Calculations on monoclinic Ga₂MgSr₂As₄ [C2/m, No. 12] with MACE-MPA-0 (machine-learned potential) yield a Voigt–Reuss–Hill shear modulus of 19.25 GPa, an E_Hill of 50.12 GPa, a Hill-averaged Poisson ratio of 0.301, a longitudinal wave speed c_L in a polycrystal of 3.739 km/s, an isotropic aggregate V_S of 1.994 km/s and a Debye characteristic temperature from elastic data of 228.8 K.
Calculations on orthorhombic Ni₆PdRh₂Fe₃ [Pmm2, No. 25] with HSE12s (remark: doubtful: the cell isn't fully relaxed) yield a calculated E_gap of 0.0 eV.
With MACE-MPA-0 (machine-learned potential), we obtain for monoclinic Bi₂Ag₃ [C2/m, No. 12] a cell volume per atom of 24 Å³/atom.
Calculations on monoclinic Au₇Cr₃ [C2/m, No. 12] with MACE-MPA-0 (machine-learned potential) (remark: not the ground state) yield a lowest optical phonon frequency at Γ (imaginary shown as negative) of 42.56 cm^-1.
Calculations on tetragonal Ni₆CuW [P4/mmm, No. 123] with DFT (r2SCAN) yield a density of 11.19 g/cc, a mean nearest-neighbour (NN) spacing of 2.495 Å, an a-axis lattice constant of 3.569 Å, a c-axis lattice parameter of 6.985 Å and a mean distance between the copper site and the 12 closest atoms of 2.503 Å.
With DFT (PBEsol), we obtain for orthorhombic IrWO₄ [Cmmm, No. 65] (+0.5% isotropic strain within the (100) plane) a cell volume per atom of 11 Å³/atom.
Calculations on LuNiGa5 [P4/mmm] (+1.5% biaxial strain in the (001) plane) with HSE12s yield a cell volume per atom of 17 Å³/atom.
With HISS, we obtain for MnWB [P4/mbm] (remark: doubtful) a magnetic moment of 1.3 μ_B/atom.
With PET-OMat-S (machine-learned potential), we obtain for Hf2Zr5C3N4 [R3m] a bulk modulus B of 233 GPa.
With DFT (PBEsol), we obtain for tetragonal Ir₄Fe₃Si [I4/mmm, No. 139] (remark: not the ground state) a bulk modulus B of 246 GPa.
With DFT (r2SCAN), we obtain for Be2HgZnTeSe3 [Cm] (+0.8% biaxial strain in the (001) plane) a CBM effective mass of 0.15 m_e.
Calculations on La2Y3LuO9 [P3m1] (+0.8% biaxial strain in the (10-10) plane) with DFT (r2SCAN) yield a cell volume per atom of 14 Å³/atom.
With evGW0@r²SCAN, we obtain for InAl4N2P3 [R3m] (+1% biaxial strain in the (0001) plane) a calculated E_gap of 1.0 eV.
With HSE12, we obtain for tetragonal Ru₈W [I4/mmm, No. 139] a cell volume per atom of 13 Å³/atom.
Calculations on trigonal Sc₆AsN₅ [P31m, No. 157] (+1% isotropic strain within the (0001) plane) with hybrid DFT (HSE06) yield a calculated E_gap of 2.7 eV.
Calculations on tetragonal RuMo₂Ti₂ [I4/mmm, No. 139] (+2.4% [100] uniaxial strain, lateral dimensions fixed) with DFT (r2SCAN) yield a mean nearest-neighbour (NN) spacing of 2.683 Å, a shortest Ru–X distance (X in the first shell) of 2.693 Å and a largest Ru–ligand distance in the first coordination shell of 2.693 Å.